{"compound": "Zr3SiO8", "space_group": "P4/mmm, no. 123", "method": "DFT (PBE)", "remark": "doubtful: it includes the strain energy of another functional's geometry", "formation energy from the elements [eV per atom]": -2.81}